[DFT (PBEsol)] W2MoReSeS7, sheet (remark: doubtful: the cells may be in different spin or electronic states, so their differences needn't come from the stated change): E_mix (reference: W2MoReS8 and W2MoReSe8 sheets of the same type) = -4.805 meV/atom
[DFT (PBEsol)] ReMoW2Se4S4, isolated sheet (remark: doubtful: the cells may be in different spin or electronic states, so their differences needn't come from the stated change): E_mix (reference: W2MoReS8 and W2MoReSe8 sheets of the same type) = -4.445 meV/atom